Simulation summary

CuAgGe4P6 (#8) | AM05 (remark: doubtful: it includes the strain energy of another functional's geometry) | energy of mixing from CuGe2P3 and AgGe2P3 in the Imm2 structure 6.423 meV/atom